Si (Fd-3m) doped with 0.781 at.% substitutional Be (3.9×10²⁰ cm⁻³), neutral dopants in a periodic supercell, undoped r2SCAN lattice parameters, without SOC by TASK on r2SCAN geometries (remark: the same calculation in HSE06 missed its lab check; the mass is rough, as the band is strongly mixed) => m*$_{opt}$ (holes) 0.363 m0, ħω_p 1.71 eV
cubic BN (F-43m) with Be on 6.25% of the B sites (5.3×10²¹ cm⁻³), periodic array of neutral dopants, at the undoped r2SCAN lattice, no spin-orbit coupling by TASK on r2SCAN geometries (remark: the same calculation in HSE06 missed its lab check) => m*$_{opt}$ (holes) 0.774 m0, ħω_p 3.08 eV
AlAs (space group F-43m) doped with 6.8×10²⁰ cm⁻³ Ge occupying 3.12% of the As sublattice, neutral dopants in a periodic supercell, undoped r2SCAN lattice parameters, without SOC by TASK on r2SCAN geometries (remark: the same calculation in HSE06 missed its lab check; the mass is rough, as the band is strongly mixed) => m*$_{opt}$ (holes) 0.558 m0, ħω_p 1.30 eV
AlAs (F-43m) with Mg on 3.12% of the Al sites (6.8×10²⁰ cm⁻³), periodic array of neutral dopants, at the undoped r2SCAN lattice, no spin-orbit coupling by TASK on r2SCAN geometries (remark: the same calculation in HSE06 missed its lab check) => m*$_{opt}$ (holes) 0.588 m0, ħω_p 1.26 eV
GaP (space group F-43m) doped with 3.9×10²⁰ cm⁻³ Zn occupying 1.56% of the Ga sublattice, neutral dopants in a periodic supercell, undoped r2SCAN lattice parameters, without SOC by DFT-r2SCAN (remark: the same calculation in HSE06 missed its lab check) => m*$_{opt}$ (holes) 0.453 m0, ħω_p 1.08 eV
cubic BN (F-43m) with Be on 3.12% of the B sites (2.7×10²¹ cm⁻³), periodic array of neutral dopants, at the undoped r2SCAN lattice, no spin-orbit coupling by LAK on r2SCAN geometries (remark: the same calculation in HSE06 missed its lab check) => m*$_{opt}$ (holes) 0.756 m0, ħω_p 2.20 eV
2H-MoTe2 (P63/mmc) with V on 12.5% of the Mo sites (1.6×10²¹ cm⁻³), bulk layered crystal, periodic array of neutral dopants, at the undoped r2SCAN+rVV10 lattice, no spin-orbit coupling by r2SCAN on r2SCAN+rVV10 geometries (remark: the same calculation in HSE06 missed its lab check; the band is ill-defined at some k-points; the mass is rough, as the band is strongly mixed; the sampled k-points may miss some valleys) => m*$_{opt}$ (holes) 1.63 m0, ħω_p 1.17 eV
2H-stacked WS$_2$ (P63/mmc) in which vanadium substitutes for 3.12% of the tungsten atoms (impurity density 5.7×10²⁰ cm⁻³), bulk layered structure, periodically repeated neutral impurities, r2SCAN+rVV10 lattice of the pure host, spin-orbit coupling not included by TASK on r2SCAN+rVV10 geometries (remark: the same calculation in HSE06 missed its lab check) => m*$_{opt}$ (holes) 0.757 m0, ħω_p 1.02 eV